DFT results

Q: What does r2SCAN give for Ti5Ru7Sb3 (R3m) (remark: the magnetic order is undecided)?
A: The magnetic moment is 0.03 μB per atom.

Q: What does r2SCAN+rVV10 give for BiAlSe2F4 (P21/c)?
A: The magnetic moment is 0.00 μB per atom.

Task: estimate the r2SCAN result for MgGeP2 (I-42d).
Answer: density 2.99 g/cm³, energy above competing phases 4 meV/atom and cohesive energy 3.49 eV/atom
Measurements on MgGeP2 (sphalerite, F-43m) find a density of 2.92 g/cm³ (298 K, X-ray).

Q: What does r2SCAN give for SrCaSc2O5 (P21/m)?
A: The density is 4.21 g/cm³, the energy above competing phases is 40 meV/atom and the cohesive energy is 6.42 eV/atom.

Q: What does r2SCAN give for monoclinic NaLiTi3(CN2)3N2 (Cm, monoclinic)?
A: The density is 3.06 g/cm³, the energy above competing phases is 252 meV/atom, the cohesive energy is 5.57 eV/atom and the states at Fermi level is 0.27 per eV per atom.

Q: What does r2SCAN+U give for Ag3NiNbO5 (P-1)?
A: The density is 6.76 g/cm³ and the energy above competing phases is 7 meV/atom.

Q: What does r2SCAN+rVV10 give for alpha-Ga2O3 (R-3c)?
A: The formation energy is -2.14 eV per atom.
As measured, Ga2O3 (C2/m) has a formation enthalpy of -1089 kJ/mol (298.15 K).

Q: What does r2SCAN+rVV10 give for tetragonal Ga3SbAs2 (P4_2/mmc, tetragonal)?
A: The volume is 24.6 Å³ per atom.